Calculated properties

1. Sn4GeSe6 (No. 9): r²SCAN+rVV10 E_f -0.32 eV atom⁻¹
2. indium vanadium oxide InV2O5 (No. 63): HSE06 calculated spin-resolved band gap (one channel) 5.63 eV